DFT results

Ga5PAs2Sb2 [I-4m2] by SOGGA (remark: doubtful: it includes the strain energy of another functional's geometry) => enthalpy of formation -0.17 eV/atom
tetragonal Al4NPAs2 [I-42m, tetragonal] by rSCAN (remark: doubtful: it includes the strain energy of another functional's geometry) => enthalpy of formation -0.76 eV/atom
tetragonal Ir-Au compound IrAu8 [I4/mmm, tetragonal] by PET-MAD-S 1.6 (machine-learned potential) => enthalpy of formation 0.15 eV/atom
trigonal Rb2RhF6 (rubidium rhodium fluoride) [P-3m1, trigonal] by WC (remark: doubtful: it includes the strain energy of another functional's geometry) => enthalpy of formation -2.33 eV/atom
monoclinic Zr-Ni-Cu compound Zr2NiCu [P21/m, monoclinic] by HSE06 (remark: doubtful: it includes the strain energy of another functional's geometry) => enthalpy of formation -0.26 eV/atom
rhombohedral MgHfO3 (magnesium hafnium oxide) [R-3, rhombohedral] by HSE06 => enthalpy of formation -3.34 eV/atom
triclinic HfZrSi4 (hafnium zirconium silicide) [P-1, triclinic] by HSE06 => enthalpy of formation -0.65 eV/atom
rhombohedral Ti4BiSb3 (titanium bismuth antimonide) [R3, rhombohedral] by HSE06 => enthalpy of formation -0.47 eV/atom
BaPdO3 [P63mc] by LDA (remark: doubtful: it includes the strain energy of another functional's geometry) => enthalpy of formation -1.91 eV/atom
CaMg2Al2N4 [Cm] by PET-OMat-S (machine-learned potential) => enthalpy of formation -1.13 eV/atom
triclinic Cu3AgCd2Ge2Se4Te4 [P1, triclinic] by PET-MAD-S 1.6+D3(BJ) (machine-learned potential) => enthalpy of formation -0.28 eV/atom
NbV2W9 [Immm] by OFR2 (remark: doubtful: it includes the strain energy of another functional's geometry) => enthalpy of formation -0.08 eV/atom